Simulation summary

At the PBEsol level, PdNiSi2 (space group Pmn2_1) (uniaxial [010] strain of +2.4%, laterally clamped) shows a density of states within about 0.2 eV of the Fermi level of 0.261 states/eV per atom, an energy relative to the unstrained cell of 6.459 meV/atom and a uniaxial stress, positive in tension of 6.199 GPa.
At the PBE level, Pt5InP (space group P4/mmm) shows a density of states within about 0.2 eV of the Fermi level of 0.186 states/eV per atom.
According to PBEsol, TaNb2Se6 (space group C2/m) (-3% equibiaxial strain in (001)) has a density of states within about 0.2 eV of the Fermi level of 0.402 states/eV per atom.
At the PBEsol level, Ni4AgCuSn2 (space group R-3m) (+0.75% equibiaxial strain in (10-10)) shows a density of states within about 0.2 eV of the Fermi level of 0.583 states/eV per atom.
According to rSCAN, MoTiSSe3 (space group P3m1) (pressurized to 3 GPa) has a density of states within about 0.2 eV of the Fermi level of 0.308 states/eV per atom.
At the PBE level, AgTl4 (space group Im-3m) (pressurized to 2 GPa) (remark: doubtful) shows a density of states within about 0.2 eV of the Fermi level of 0.432 states/eV per atom.
At the r²SCAN level, TaTiWMo (space group Pmmn) (uniaxial [100] strain of +3%, laterally clamped) shows a density of states within about 0.2 eV of the Fermi level of 0.988 states/eV per atom, an energy relative to the unstrained cell of 13.12 meV/atom and a uniaxial stress, positive in tension of 8.806 GPa.
According to PBE, W3GeSi5 (space group Fmm2) (remark: doubtful) has a density of states within about 0.2 eV of the Fermi level of 0.110 states/eV per atom.